At the r²SCAN+rVV10 level, the monoclinic Cr2NbO8 (1 1 0) surface (space group C2/m) (remark: perhaps lowered by a distortion) shows a surface energy γ of 0.49 J/m^2.